Q: What does HISS give for tetragonal WMnAl (#107)?
A: The Debye temperature derived from elastic moduli is 496.8 K.

Task: estimate the PET-MAD-S 1.6 (machine-learned potential) result for Sc2GeS (I-42d).
Answer: lowest optical-branch frequency at the BZ center (negative for an imaginary mode) 16.61 cm-1